compound  case  theory  remark  initial-state O 1s binding energy relative to the average for oxygen in the defect-free film [eV]  initial-state contribution to the O 1s binding energy shift, referenced to the same atom with no defect present [eV]
low-density a-InGaZnO4 model with ρ = 5.24 g·cm⁻³  O atom (bonded to 3 In; to 4 In without the defect; 3.53 Å from the defect) at interstitial H (charge -1; as a hydroxyl; nearest metals Zn at 2.4 Å, Zn at 2.4 Å, Ga at 2.6 Å, In at 2.9 Å and In at 3.5 Å)  r2SCAN  not checked against measurements; a learned potential made the glass; it may ionize in a larger cell; metals trap two of the electrons, and in HSE06 such forms are almost never as stable as charge +1; without the cell's charged background, about 0.2 eV higher per unit of positive charge; with the core hole its sign may differ  -0.25  -0.58